First-principles data

1. Pt3SnTe8 [C2/m, monoclinic]: r2SCAN+D3(BJ) mean distance from the Te site to its 3 nearest neighbours 2.767 Å